ωB97X-D3(BJ) gives gaseous SnMeBr2⁺ (singlet, cation of: dibromo(methyl)tin) a Sn–C interatomic distance of 2.099 Å, a Sn–Br interatomic distance (central atom to ligand) of 2.369 Å, a Br-Sn-Br bond angle of 114 degrees and a Br-Sn-C bond angle of 123 degrees.
PBE0-D3(BJ) predicts that gaseous SnMe3(NiPr2) has a d_Sn-C (central atom-ligand bond) of 2.153 Å, a d_Sn-N (central atom-ligand bond) of 2.041 Å, a partial charge on the central Sn from IAO population analysis of 1.25 e and an atoms-in-molecules (AIM) charge of the central Sn atom of 1.75 e.
ωB97X-D3(BJ) predicts that gaseous Sn(tBu)(NMe2)⁺ (doublet, cation of: (tert-butyl)(dimethylamido)tin) has a Sn–C interatomic distance (central atom to ligand) of 2.500 Å, a Sn–N interatomic distance of 1.974 Å and a C-Sn-N bond angle of 108 degrees.
ωB97X-D3(BJ) gives gaseous SnMe3(NSi2H6) (name: (disilylamido)trimethyltin) a Sn–C interatomic distance (central atom to ligand) of 2.125 Å, a Sn–N interatomic distance of 2.048 Å, a minimum C-Sn-C angle of 112 degrees, a maximum bond angle θ(C-Sn-C) of 113 degrees, a minimum C-Sn-N angle of 105 degrees and a maximum C-Sn-N angle of 107 degrees.
ωB97X-D3(BJ) gives gaseous SnMe3(OSiH3) (name: trimethyl(siloxo)tin) a Sn–C interatomic distance (central atom to ligand) of 2.125 Å, a Sn–O interatomic distance of 1.983 Å, a minimum C-Sn-C angle of 113 degrees, a maximum bond angle θ(C-Sn-C) of 114 degrees, a minimum C-Sn-O angle of 103 degrees and a maximum C-Sn-O angle of 105 degrees.
PBE0-D3(BJ) predicts that gaseous SnMe3(SiH3) has a d_Sn-C (central atom-ligand bond) of 2.150 Å, a d_Sn-Si (central atom-ligand bond) of 2.573 Å, a partial charge on the central Sn from IAO population analysis of 0.94 e and an atoms-in-molecules (AIM) charge of the central Sn atom of 1.28 e.
ωB97X-D3(BJ) gives gaseous SnEt⁻ (triplet, anion of: ethyltin) a Sn–C interatomic distance (central atom to ligand) of 2.251 Å.
PBE0-D3(BJ) predicts that gaseous SnMe2 has a d_Sn-C (central atom-ligand bond) of 2.190 Å, a partial charge on the central Sn from IAO population analysis of 0.64 e and an atoms-in-molecules (AIM) charge of the central Sn atom of 0.89 e.